First-principles data

SrCa2Ag2Al7 (space group R-3m) by r2SCAN => ε″ (interband, 0.5 eV) 79, ε″ (interband, 0.75 eV) 48, ε″ (interband, 1 eV) 34, ε″ (interband, 1.25 eV) 28, ε″ (interband, 1.5 eV) 23, ε″ (interband, 2 eV) 20
CuZn2Al (space group Pmmn) by r2SCAN => unscreened Drude plasma frequency ħω_p 7.37 eV, minimum Drude plasma frequency over polarization directions 6.00 eV, first (lowest) plasmon energy 14.09 eV, plasmonic figure of merit −ε′/ε″ at 633 nm 0.16, solar-weighted absorptance of an optically thick sample 27 %, T_lum (film thickness 10 nm) 8 %